Simulation summary

According to r2SCAN, the Sr$_{3}$GeN$_{3}$(12$\bar{3}$2) surface (R$\bar{3}$) has a γ$_{surf}$ of 0.68 J m-2.